Calculated properties

alpha-quartz silicon(IV) oxide, substitutional carbon on the silicon site neighboring substitutional nitrogen on the oxygen site, charge 0, C1 symmetry, local vibrational mode: the 3rd highest of 4, in a phonon gap / r2SCAN meta-GGA (remark: may lie within the host's longitudinal optical band) / share of the mode's kinetic energy (on a Si 1.74 Å from the defect's N): 0.05 / angle of the motion from the c axis (for the defect's C): 80 degrees
Rh(111) (clean surface), N atom (bonded to O, and to 3 Rh of the surface) of intact adsorbed NO, θ = 1.01 nm⁻² / PBEsol ΔSCF on r²SCAN+rVV10 geometries / core-level N 1s binding energy (from the Fermi level, calibrated to one measured line): 400.54 eV
zinc blende aluminium arsenide, substitutional rhodium on the aluminum site / r2SCAN meta-GGA (remark: this charge state isn't settled) / Bader charge of the Rh atom (defect charge 0): -0.06 e / Bader charge of the Rh atom (defect charge -1): 0.03 e
gaseous (tert-butylimido)tris(diethylamido)tantalum (Ta(NtBu)(NEt2)3), C atom (bonded to 2 H, N and C; one of 6 alike), isolated, in vacuum / PBEsol ΔSCF on r²SCAN+rVV10 geometries (remark: its lab check passed, but lacked some of these elements) / core-level C 1s binding energy (from the vacuum level, calibrated to one measured line): 290.70 eV / core-level C 1s binding-energy shift (relative to C bonded to 4 H in gaseous CH4): -0.14 eV
SiCl2F2* → SiCl2F* + F* on Ru/Si-terminated RuSi(110) with the CsCl structure / optB88-vdW//rev-vdW-DF2 (remark: the same calculation in rev-vdW-DF2 missed its lab check; DFT didn't follow the whole path) / activation barrier from the adsorbed reactant: 0.86 eV / energy of the transition state relative to the gas-phase reactant: 0.43 eV
IGZO (ZnInGaO4) in No. 160, substitutional arsenic on the zinc site, ordered structure, charge state +1, phonon-carrier scattering neglected, directionally averaged / PBEsol (partly with r²SCAN force constants) + T-matrix and Boltzmann transport (remark: the same calculation in r2SCAN missed its lab check on dopants that give free carriers; the defect's scattering is probably a little low; the real, disordered material conducts heat much less well; rough, as it relaxed to another structure than r2SCAN's; that move may be an artifact of one k-point) / threshold defect concentration (lowering the lattice thermal conductivity at 300 K by 10%): 8.7e+18 cm⁻³ / threshold defect concentration (lowering the lattice thermal conductivity at 300 K by 50%): 2e+20 cm⁻³
vapor-phase oxidative insertion of the acetylacetonate complex Ir(acac) into SiH2Cl2 yielding Ir(SiH2Cl)(acac)Cl, acac: acetylacetonate / ωB97X-D3(BJ) / reaction entropy at 298 K and 1 bar: -161.6 J/(mol K) / zero-point contribution to the reaction enthalpy: 1.8 kJ/mol
zinc blende SiGe, interstitial silicon, an ordered alloy, charge 0, C1 symmetry, local vibrational mode: the 2nd highest of 4 / r2SCAN meta-GGA / share of the mode's kinetic energy (on the defect's Si): 0.47 / share of the mode's kinetic energy (on a Si 2.37 Å from the defect's Si): 0.24 / share of the mode's kinetic energy (on a Si 2.35 Å from the defect's Si, the higher in share of 2 such): 0.18 / share of the mode's kinetic energy (on a Si 2.35 Å from the defect's Si, the lower in share of 2 such): 0.07 / angle of the motion from a ⟨110⟩ direction (for the defect's Si): 18 degrees
amorphous phase of In-Ga-Zn-O with 3:1:1 cation stoichiometry, O atom (bonded to 2 In, 1 Ga and 1 Zn; 3.83 Å from the defect) at an O vacancy holding one H (charge +1; as H on metal; the missing O was bonded to 3 In; nearest metals In at 2.1 Å, In at 2.1 Å, In at 2.1 Å, Ga at 3.5 Å and In at 3.8 Å) / r2SCAN meta-GGA (remark: not checked against measurements; a learned potential made the glass; without the cell's charged background, about 0.2 eV higher per unit of positive charge; with the core hole its sign may differ) / initial-state O 1s binding-energy shift (relative to its element's mean in the defect-free film): 0.21 eV / initial-state O 1s binding-energy shift (relative to the same atom without the defect): -0.03 eV
Ga dangling bond with two As and one O back-bond near the Al2O3/Ga-terminated GaAs(001) interface, 0.5 Å into the GaAs from interface 2, the lower cation-terminated (001) face of GaAs against Al2O3, total charge 0, reaction: Ga• + H2O → Ga-OH + H / HSE06 hybrid DFT (remark: one path at one site in one model; the released atom ends up bonded, not free; the products have a lower arrangement; not checked against measurements) / reverse barrier: 0.55 eV
[In(C3H4N2)(OH)(H2O)4]²⁺(aq), octahedral, singlet, ligand bound by 1 ring N, protonated at ring N; ligand, in any protonation state: pyrazole / ωB97M-V/SMD//B3LYP-D4 with no outer waters / intrinsic atomic orbital charge on In: 1.64 e / intrinsic atomic orbital charge on the pyrazole ligand: 0.26 e / mean intrinsic atomic orbital charge per water ligand: 0.18 e / intrinsic atomic orbital charge on the hydroxide ligand: -0.61 e / intrinsic atomic orbital charge on the most positive H: 0.444 e
single Co adatom on uncoated TiN(100) / rev-vdW-DF2 (remark: the same calculation in r2SCAN+rVV10 missed its lab check on metal adatoms; functionals disagree on its spin) / adsorption energy from the free atom (negative if bound): -2.702 eV